First-principles data

r2SCAN run on trigonal LuMgCuAs2 [P3m1] finished: shear modulus = 45 GPa, Young's modulus = 111 GPa
r2SCAN run on monoclinic Ag2BeSiS4 [Pc], (010)-oriented surface finished: ionization potential = 6.2 eV
r2SCAN run on pyrochlore Tl2Mn2O7 finished: volume = 11 Å³ per atom
r²SCAN+rVV10 run on infinite-layer CaCuO2 finished: elongation of the equilibrium shape = 1, flatness of the equilibrium shape = 1.34, share of the equilibrium shape on its main form of face = 30 %, mean surface energy of the equilibrium shape = 1.47 J/m², formation energy of a 5 nm particle = -1.922 eV per atom, sphericity of the equilibrium shape = 0.95